Calculated properties

compound; case; theory; remark; isotropic ¹⁷O hyperfine constant A_iso [MHz]; anisotropic part b of the ¹⁷O hyperfine interaction (A∥ = a_iso + 2b) [MHz]; electric quadrupole interaction constant eQV_zz/h of O-17 [MHz]; net spin within the atom's Voronoi cell [electrons]
baddeleyite-type HfO2; defect pair of a Ti-for-Hf substitution and a N-for-O substitution (Ti_Hf–N_O), charge +2, spin 1/2, on the O site with 3 Hf at a mean 2.08 Å, about C1 symmetry, nucleus: O with 1 Ti at 1.93 Å and 2 Hf at 2.13 to 2.20 Å, 2.46 Å from the atom with the most spin; PBEsol on HSE06 geometries; -; -9.48; -11.7; -1.40; 0.077
monoclinic ZrO2; Pd-for-Zr substitution (Pd_Zr), charge +2, spin 1, about C1 symmetry, nucleus: O with 3 Zr at 2.17 to 2.25 Å, 2.61 Å from the atom with the most spin; PBEsol on HSE06 geometries; a lower, rearranged state exists; -11.9; -43.3; -8.36; 0.573